Computed values

1. tetragonal ZnSnP2 (110)/tetragonal AlInP2 (100) [zincblende (110)] heterojunction: r2SCAN+rVV10 with HSE06 band edges (remark: not checked against measurements) valence offset (film less substrate) 0.31 eV, conduction offset (film less substrate) -0.16 eV
2. tetragonal MgF2 (110)/cubic SiC2N4 (110) interface: r2SCAN+rVV10 work of separation 0.14 J/m², shortest distance across 2.19 Å, interface dipole 2.38 eV
3. Hg0.6875Cd0.3125Se/Hg0.25Cd0.75Se heterojunction, strained to CdS0.25Se0.75 (001): HSE06+SOC electron barrier from the first layer into the second 0.498 eV, hole barrier from the first layer into the second 0.236 eV, computed first layer's gap 0.166 eV, computed second layer's gap 0.901 eV
4. IrGa deposited on InAs (001): r²SCAN interface energy 0.80 J/m²